Calculated properties

When ordered Ta$_{0.75}$Nb$_{0.25}$Se$_{2}$ (space group R3m) is calculated with TM (remark: doubtful: it includes the strain energy of another functional's geometry), the energy of mixing from TaSe2 and NbSe2 in the R3m structure is -1.008 meV/atom.